Computed values

* tetragonal MoCu3Al2 (P4/mmm, tetragonal): HSE06 formation enthalpy -0.03 eV per atom
* cubic Sc6AlSnC2 (Fm-3m, cubic): rSCAN (remark: doubtful: it includes the strain energy of another functional's geometry) formation enthalpy -0.86 eV per atom
* orthorhombic Ti3WO8 (Immm, orthorhombic): r2SCAN+D3(BJ)-ATM formation enthalpy -3.00 eV per atom
* cubic Ru4AlSn3 (Im-3m, cubic): SCAN (remark: doubtful: it includes the strain energy of another functional's geometry) formation enthalpy -0.24 eV per atom